DFT results

* F6 Hf1 Rb2(10-10) slab in P-3m1, Rb-terminated, with F beneath, from the bulk band edges: HSE06 ionization potential 9.01 eV
* wurtz-stannite AgCd₂GaS₄, self-trapped hole (STH): r²SCAN (remark: no self-trapped carrier was found) E_trap 0.00 eV
* SrHg2 in Imma, (101) surface, ending in Sr over 2 Hg: r²SCAN WF 2.50 eV
* zinc-blende GaAs, Bi incorporated on the As sublattice, growth conditions giving the lowest defect formation energy: r2SCAN with HSE06 band edges ΔEf(q = +2) with the Fermi energy at the VBM 0.96 eV, ΔEf(q = +1) with the Fermi energy at the VBM 0.61 eV, ΔEf(q = 0) with the Fermi energy at the VBM 0.55 eV
* Na2Ge3P3 in C2/m, Na vacancy, site 4i at 0.17 0 0.36, in the growth that favours it most: r2SCAN with HSE06 band edges (remark: further charges may be stable) ΔEf(q = 0) with the Fermi energy at the VBM 1.02 eV, ΔEf(q = -1) with the Fermi energy at the VBM 1.27 eV
* GdCu2O4 in C2/c, (11-1) surface, ending in O over O and 3 Cu and, on the other side, ending in O over GdO: r²SCAN surface energy averaged over both terminations 1.52 J m-2, average isotropic surface stress (positive = tensile) 0.8 N/m
* cattierite (CoS₂): r²SCAN magnetic moment 0.33 Bohr magnetons per atom; vs experiment: saturation moment per atom = 0.283 μB (pyrite)
* BaCuSi in P213, (100) surface, ending in Si over Ba: r²SCAN WF 3.04 eV